Calculated properties

DD-r²SCAN + one-dimensional multiphonon theory with HSE06 coupling run on alpha-quartz silicon dioxide (P3₂21), Nb replacing Si, N↑ − N↓ equivalent to 0 μB at q = +1 and 1 μB at q = 0 (remark: the carrier changes its orbital on the way; from an extrapolated curve; other routes probably dominate; depends on where the coupling is taken; such values missed their lab check badly, and real capture can be far faster) finished: electron-capture cross section of the +1 charge state at 300 K, direct multiphonon process = 1.1e-23 cm²